Calculations on a Ga atom (bonded to 5 O at 1.83 to 2.17 Å) in amorphous Ga-Zn-O with Ga:Zn = 2:1 (defect-free, quenched sample 2) with LAK on r2SCAN geometries (remark: such values missed their lab check; a learned potential made the glass) yield a C_Q(⁷¹Ga) of -20.5 MHz. Calculations on the reaction MoCl4* → MoCl3* + Cl* on Si-terminated tetragonal MoSi2(112) with harmonic transition-state theory on optB88-vdW//rev-vdW-DF2 (remark: the same calculation in rev-vdW-DF2 missed its lab check on barriers; the barrier may be too low, as DFT didn't follow the whole path; it probably has a faster way to split) yield a lg(k_fwd/s⁻¹) at 200 °C of 12.4, a lg(k_fwd/s⁻¹) at 300 °C of 12.4, a lg(k_fwd/s⁻¹) at 400 °C of 12.5, a log10 of the reverse rate coefficient in s⁻¹ per surface site at 300 °C, for unit coverages of the reacting species of -4.9 and a log10 of the reaction probability per gas-surface collision at 300 °C of 0.0.